Calculated properties

Compound  System  Theory  Remark  Hf Bader charge (ground state) [e]  QTAIM charge of Hf in the presence of the core hole, including the hole's charge [e]
clean (001)-oriented monoclinic HfO$_{2}$ surface  surface Hf atom (bonded to 4 O, and to O of the adsorbate; 0.9 Å below the adsorbate-free surface's top heavy atom) beside intact adsorbed iPrOH, θ = 0.95 nm⁻²  r2SCAN on r2SCAN+rVV10 geometries  the surface is metastable, as it has a lower form; at best metastable, as a reacted form is lower; a bond of the surface opens  2.55  2.70